When a neutral vacant oxygen site (Va_O) in CaV2O6 (calcium metavanadate) [C2/m, no. 12] (O-rich) is calculated with DFT (r2SCAN), the defect formation energy is 4.14 eV. We ran r2SCAN+rVV10 on a neutral vacant chlorine site (Va_Cl) in InTl2KCl4 [I4/mmm, no. 139] (Cl-rich) and found that its defect formation energy is 3.59 eV. We ran DFT (r2SCAN) on a neutral vacant zinc site (Va_Zn) in ZnCuPt2 [I4/mmm, no. 139] (Zn-rich) and found that its defect formation energy is 2.62 eV. We ran DFT (r2SCAN) on a neutral vacant oxygen site (Va_O) in TaAc2LiO6 [R-3, no. 148] (O-rich) and found that its defect formation energy is 6.76 eV. We ran DFT (r2SCAN) on a neutral vacant oxygen site (Va_O) in SnBaAs2O6 [R-3m, no. 166] (O-rich) and found that its defect formation energy is 3.74 eV. When a neutral vacant silicon site (Va_Si) in ringwoodite (dimagnesium silicate) (Si-rich) is calculated with DFT (r2SCAN), the defect formation energy is 15.71 eV. When a neutral vacant oxygen site (Va_O) in double perovskite strontium aluminum niobate (O-rich) is calculated with DFT (r2SCAN), the defect formation energy is 6.89 eV. We ran r2SCAN+rVV10 on a neutral Se vacancy in Ac3SbSe3 [C2] (Se-rich) and found that its defect formation energy is 4.49 eV.